Crystal, Case, Functional, Remark, Result
gaseous Mo(CO)4(SMe2), name: tetracarbonyl(dimethyl sulfide)molybdenum, ωB97M-V//ωB97X-D3(BJ), not checked against measurements; far from the other functionals, adiabatic IP 7.00 eV
gaseous Zn(OEt), name: ethoxozinc, PBE0-D3(BJ)//ωB97X-D3(BJ), not checked against measurements; the ion is at best metastable, adiabatic IP 8.16 eV
gaseous WCl2(NH2), name: amidodichlorotungsten, CCSD(T)//ωB97X-D3(BJ), not checked against measurements; a ground state's spin is unsure, adiabatic IP 7.69 eV; adiabatic electron affinity (AEA) 1.13 eV; vertical photodetachment energy of the anion 1.14 eV
gaseous ZrCl3, name: zirconium trichloride, ωB97M-V//ωB97X-D3(BJ), not checked against measurements, adiabatic IP 7.89 eV; vertical electron affinity (VEA) 1.31 eV
gaseous CoCl2Br, name: bromodichlorocobalt, r2SCAN-D4//ωB97X-D3(BJ), not checked against measurements; an electronic state is unsure, adiabatic IE with rearrangement upon ionization 10.95 eV
gaseous BCl2(NHMe), name: dichloro(methylamino)borane, PBE0-D3(BJ)//ωB97X-D3(BJ), not checked against measurements, adiabatic IP 9.53 eV
gaseous GaCl3(C2H4), name: trichloro(ethylene)gallium, B2GP-PLYP-D3(BJ)//ωB97X-D3(BJ), not checked against measurements; DFT may falsely share the charge between the ion's pieces, first adiabatic ionization energy (cation fragmented but still loosely held together) 9.96 eV
gaseous Se(SH), name: (sulfanyl)selenium, CCSD(T)//ωB97X-D3(BJ), not checked against measurements; a ground state's spin is unsure, adiabatic IP 9.10 eV
gaseous COBr2, name: carbonyl bromide, B2GP-PLYP-D3(BJ)//ωB97X-D3(BJ), not checked against measurements, first adiabatic ionization energy (cation fragmented but still loosely held together) 10.39 eV; vertical electron affinity (VEA) 0.13 eV; adiabatic electron affinity (AEA) 1.88 eV; vertical photodetachment energy of the anion 3.89 eV
gaseous HfCpF, name: (cyclopentadienyl)fluorohafnium, ωB97M-V//ωB97X-D3(BJ), not checked against measurements; spin-contaminated, adiabatic IP 6.53 eV; vertical electron affinity (VEA) 0.50 eV; adiabatic electron affinity (AEA) 0.53 eV; vertical photodetachment energy of the anion 0.56 eV
gaseous BBr2(py), name: dibromo(pyridine)boron, ωB97M-V//ωB97X-D3(BJ), not checked against measurements, adiabatic IP 6.03 eV
gaseous RuFCl2, name: dichlorofluororuthenium, PBE0-D3(BJ)//ωB97X-D3(BJ), not checked against measurements; a ground state's spin is unsure, adiabatic IP 9.82 eV